First-principles data

1. a-InGaZnO₄ at a low density of 5.24 g/cm³, O atom (bonded to 1 In, 1 Ga and 1 Zn; 3.79 Å from the defect) at an O vacancy (charge 0; the missing O was bonded to 1 Ga and 2 Zn; nearest metals Ga at 1.6 Å, Zn at 1.7 Å, Zn at 2.1 Å, Zn at 2.9 Å and Ga at 3.0 Å): r2SCAN (remark: such values missed their lab check; a learned potential made the glass; includes a lasting rearrangement of the glass) ¹⁷O quadrupolar coupling constant C_Q 3.69 MHz, EFG tensor asymmetry 0.72
2. amorphous indium gallium oxide with an atomic In:Ga ratio of 1:1, O atom (bonded to 3 In and 1 Ga; 3.94 Å from the defect) at interstitial H (charge -1; as H on metal; nearest metals In at 1.8 Å, Ga at 2.1 Å, In at 2.3 Å, Ga at 3.3 Å and In at 3.4 Å): r2SCAN (remark: such values missed their lab check; a learned potential made the glass; usually not the lowest form at this charge; the sign means little, as η is near 1) ¹⁷O quadrupolar coupling constant C_Q -1.85 MHz, EFG tensor asymmetry 0.92